1. reaction cyclo[CCCHCHCH]* → CCHCHCHC* on Mo(110) precovered with 10.7 O per nm², slab cell with a surface area of 1.12 nm²: rev-vdW-DF2 (remark: this method missed its lab check on clean surfaces' barriers; the layer has a lower arrangement that the search missed; the barrier may be far too high, as the path may not begin at the reactant's lowest pose; the layer rearranges into a higher form than its reference, and a lower one may exist) Ea from the adsorbed reactant 1.00 eV, change in transition-state energy from the clean surface, with both energies relative to the gas 1.17 eV
2. reaction Ru(C2H5)Cp(CO)2* → Ru(C2H5)Cp(CO)* + CO* on Ru(0001): rev-vdW-DF2 (remark: this method missed its lab check) Ea from the adsorbed reactant 0.13 eV, TS energy vs. gas-phase reactant -2.68 eV
3. the reaction cyclo[CH2CH2CH2CH2CH2]* → cyclo[CH2CH2CH2CH2CH]* + H* on Rh(211): r2SCAN+rVV10//rev-vdW-DF2 (remark: the same calculation in rev-vdW-DF2 missed its lab check; the slab's lower magnetic state isn't used) Ea from the adsorbed reactant 0.26 eV, TS energy vs. gas-phase reactant -0.63 eV